Calculated properties

compound & symmetry & system & method & result \\
\hline
Heusler GdAu2In (110) & - & t_film = 9.8 Å & HSE & N(E) within ~0.2 eV of EF 0.477 states/eV per atom; spin polarization near the Fermi level 1.34 %; largest on-site spin moment 7.144 μB \\
MgInSnBi & P4mm & - & DFT-LDA & N(E) within ~0.2 eV of EF 0.471 states/eV per atom \\